- Sr₂MgAg₃Zn₄ (P4̄m2): r2SCAN volume-specific absorption cross-section σ_abs/V of a small sphere in H₂O (400–700 nm) 28 μm²/μm³, volume-specific absorption cross-section σ_abs/V of a small sphere in H₂O (700–1350 nm) 2.8 μm²/μm³
- LiCeBe2H8 (P-3): r2SCAN energy above hull (E_hull) 0.0 meV per atom, cohesive energy per atom 3.01 eV atom⁻¹, crystallographic density Dx 2.52 g/cc